First-principles data

Formula  System  Functional  Remark  Result
dimerized Si(100) (2×1) with a monolayer of H, one on each dimer atom  surface Si atom (bonded to H and 2 Si, and to Al of the adsorbate; 0.2 Å above the adsorbate-free surface's top heavy atom) beside reacted AlHMe2 (inserted into a surface Si-Si bond), coverage 0.85 per nm²  r²SCAN ΔSCF on r²SCAN+rVV10 geometries  its lab check passed, but had no case like this; other products may be lower  Si 2p3/2 binding energy (referenced to the vacuum level of the adsorbate-free surface, calibrated to one measured line) 103.62 eV; binding energy offset of the silicon 2p3/2 photoemission peak from the substrate's own peak -0.23 eV; initial-state contribution to the Si 2p3/2 core-level shift relative to the substrate peak -0.55 eV; relaxation contribution to the Si 2p3/2 chemical shift with respect to the substrate peak 0.32 eV
amorphous SiO2 bearing 4.1 OH groups per square nanometer  Si atom (in a molecule with no bond to the surface; bonded to 2 H and 2 N) of intact adsorbed SiH2(NHtBu)2, coverage 0.69 per nm²  PBEsol ΔSCF on r²SCAN+rVV10 geometries  its lab check passed, but had no case like this; one small patch, and a learned potential made the glass; the surface is metastable, as it has a lower form  Si 2p3/2 binding energy (referenced to the vacuum level of the adsorbate-free surface, calibrated to one measured line) 106.32 eV; binding energy offset of the silicon 2p3/2 photoemission peak from the substrate's own peak -2.27 eV